Crystal & Symmetry & Case & Theory & Remark & Result & observed \\
\hline
BiSb(001) surface & P2/m & thickness t = 12.8 Å & PET-MAD-S 1.6 (machine-learned potential) & - & surface energy 0.23 J/m² & - \\
Fe3Si & Fm-3m & neutral Fe-on-Si antisite, 32-atom cell & DFT-LDA & - & mean outward shift of the defect site's first shell of neighbours 0.002 Å; largest shift of a host atom 0.012 Å & - \\
HfZrCN(11-20) surface & R3m & thickness t = 8.2 Å & r2SCAN meta-GGA & - & work function 3.05 eV & - \\
SnHfO3 & R-3 & - & rev-vdW-DF2 & - & hole mass (harmonic mean over directions) 0.578 m_e & - \\
GaAlS3 & C2/m & (010) surface, 3.6 Å film & PW91 & - & electron affinity 3.98 eV & - \\
YInSSe2 & R3m & sheet, 2 layers & HSE06@PBE & - & calculated band gap 1.59 eV & - \\
CaHfO2Te & I4mm & (100) surface, 5.7 Å film & r2SCAN meta-GGA & - & work function 3.30 eV & - \\
Cr2I3Br3 & - & isolated sheet & r2SCAN meta-GGA & - & net magnetic moment 0.75 μB per atom & - \\
A7 Sb(11-20) surface & - & thickness t = 8.7 Å & DFT (PBE) & - & surface energy 0.32 J/m² & - \\
Fe7Ru & P-6m2 & Mo on the Fe site (site 3 of 3), sublattice concentration 1/21 & r2SCAN meta-GGA & doubtful & lattice constant a 4.984 Å; lattice constant c 3.941 Å; mean distance from the doped site to its 12 nearest neighbours 2.513 Å; change in volume per atom 2.129 % & - \\
Ta2NbRu9 & Cmmm & Pt on the Ru site (site 2 of 4), 11.1% Pt substitution & PW91 & - & density of states within about 0.4 eV of the Fermi level 0.985 states/eV per atom & - \\
Ta2TiVC4 & C2/m & (010) surface, 7.7 Å film & DFT (PBEsol) & - & density of states within about 0.2 eV of the Fermi level 0.427 states/eV per atom & - \\
TaNb(010) surface & Cmmm & thickness t = 7.0 Å & DFT (PBEsol) & - & mean distance to the nearest neighbour 2.785 Å; distance between the film's outermost nuclei 4.515 Å; shortest distance between two atoms 2.783 Å & - \\
NaSrPbLaTi4O12 & P-42m & - & MACE-MPA-0 (machine-learned potential) & - & formation energy -3.02 eV per atom & - \\
CoPdGe & P4/nmm & (100) surface, 8.9 Å film & DFT (PBEsol) & - & density of states within about 0.2 eV of the Fermi level 0.971 states/eV per atom; spin polarisation near the Fermi level -51.55 %; largest spin moment on one atom 1.134 μB & - \\
Al5P2As3(100) surface & Imm2 & thickness t = 5.9 Å & PBE+D4 & - & electron affinity 5.25 eV & - \\
Zr2S2SeTe & Pm & - & PET-MAD-S 1.6 (machine-learned potential) & doubtful: it includes the strain energy of another functional's geometry & formation energy -1.56 eV per atom & - \\
Fe & - & (111) film, about 8 Å thick, with Ag for the outermost Fe & DFT (PBE) & doubtful & spin polarisation near the Fermi level -15.72 % & - \\
HfZrN2(11-20) surface & P-6m2 & thickness t = 9.5 Å & DFT (PBE) & - & surface energy 2.45 J/m² & - \\
3R-MoSe2 & - & isolated sheet, 2 layers thick & SevenNet-l3i5+D3(BJ) (machine-learned potential) & - & cleavage energy 0.55 J/m² & - \\
WIr & - & (100) surface slab, around 11 angstroms thick, outermost iridium swapped out for nickel & DFT (PBEsol) & - & work function 4.76 eV & - \\
Li2GaAlO4(010) surface & C2/m & thickness t = 4.3 Å & PBE+D3 & - & electron affinity 3.24 eV & - \\
wurtzite GaP(11-20) surface & - & thickness t = 5.8 Å & DFT (PBE) & - & ionization potential 5.68 eV & GaP (F-43m): ionisation energy = 6.05 eV \\
BaLiAgGeSe4 & I-4 & - & DFT (PBE) & - & calculated widest gap near the Fermi level 0.892 eV; calculated gap between filled and empty levels 0.892 eV & - \\